A C atom (in C4H10AlO; bonded to 3 H and Al) of the adsorbed product of the step O-H* + AlMe2(OiPr) → O-AlMe(OiPr)* + CH4 on (101) surface of α-cristobalite SiO₂ with a single-silanol density of 4.9 nm⁻² (coverage 0.61 per nm²) was studied in PBEsol ΔSCF on r2SCAN+rVV10 geometries (remark: its lab check passed, but had no case like this; the product may have lower forms), where its C 1s XPS binding energy referred to the vacuum level of the surface before adsorption and calibrated to a single measured peak equals 289.13 eV.
the surface reaction CCHCHCHC(ads) → CHCHCHC(ads) + C(ads) on nitrogen-covered Rh(111) (4.0 N atoms/nm²) (1.01 nm² cell) was studied in harmonic transition-state theory on optB88-vdW//rev-vdW-DF2 (remark: the same calculation in rev-vdW-DF2 missed its lab check on clean surfaces' barriers; the layer rearranges into a higher form than its reference, and a lower one may exist), where its log10 of the backward rate constant in site⁻¹ s⁻¹ at 300 °C and unit coverages equals 6.8.
oxygen interstitial (O_i) in amorphous In-Zn oxide with In:Zn = 5:1 (at a site where it rests at charge 0 as a peroxide ion, with O bonded to Zn at 2.05 Å, In at 2.30 Å, In at 2.37 Å, and O bonded to In at 2.12 Å, In at 2.23 Å, In at 2.39 Å, Fermi level at the conduction band minimum, against ½O2) was studied in hybrid DFT (HSE06) (remark: a learned potential made the glass; not checked against measurements, and a related check on crystals missed; one site in one model), where its defect formation energy, q = 0 equals 1.13 eV and its defect formation energy, q = -2 equals 0.07 eV.
SiI₃OC(CH₃)(CHC(CH₃)(O)) on the Co/Si termination of CoSi(100) was studied in rev-vdW-DF2 (remark: a lower, chelated state may have been missed), where its shortest C–Co bond length between adsorbate and surface equals 2.07 Å, its shortest O–Si bond length between adsorbate and surface equals 1.72 Å, its shortest I–Co bond length between adsorbate and surface equals 2.59 Å, its maximum C-C bond length within the adsorbate equals 1.51 Å, its longest carbon-oxygen bond length in the adsorbate equals 1.41 Å and its O–Si bond distance in the adsorbate equals 1.65 Å.